DFT results

crystal; case; theory; remark; result
short-circuited metal-ferroelectric-metal stack of orthorhombic Pca2_1 ZrO2(001) with NiO2-terminated LaNiO3(001) on both sides; 8 cation planes thick, cubic perovskite LaNiO3 strained to fit the film, abrupt single-domain model, polarization counted from cubic fluorite; r²SCAN+rVV10; not checked against measurements; "lower principal strain of the electrode to fit the film (positive if tensile) -5.7 %; higher principal strain of the electrode to fit the film (positive if tensile) -1.8 %"
gas-phase dissociation Si(CH2SiMe3)F3⁻ → Si(CH2SiMe3)F2 + F⁻; -; ωB97M-V//ωB97X-D3(BJ); "not checked against measurements; the ion is at best metastable; a dipole-bound anion wouldn't show in this basis"; dissociation energy at 0 K 2.87 eV
Si0.5Ge0.5(001)-2×1 with co-adsorbed H on surrounding sites; reaction Cl* + H* → HCl(g) (recombinative desorption) at the two atoms of one dimer (Si-Cl and Si-H), surface supercell of 2.46 nm²; r²SCAN+rVV10; one random arrangement of the alloy; zero-point correction to the reaction energy (to the separated products) -0.08 eV
surface reaction AlHCl2_ads → AlHCl_ads + Cl_ads on single-crystal Ir(111); -; optB88-vdW//rev-vdW-DF2; "this method puts whole depositions too far uphill; a bond is so stretched that an adsorbate may be little more than its pieces"; reaction energy (each species adsorbed separately) 0.15 eV